zinc-blende BN, Cu on B's site, charge 0, spin 1, about C2v symmetry, nucleus: N with 4 B at 1.55 to 1.57 Å, 4.02 Å from the atom with the most spin, mean of 4 alike by HSE06 → ¹⁴N isotropic hyperfine coupling constant 2.27 MHz, ¹⁴N dipolar HFCC A_dip (A∥ = A_iso + 2A_dip) 0.79 MHz, ¹⁴N quadrupole coupling constant e²qQ/h -0.15 MHz, asymmetry parameter η 0.64, site spin magnetisation (Voronoi-cell integration) 0.023 electrons, local s-channel spin population (PAW-sphere projection) 0.002 electrons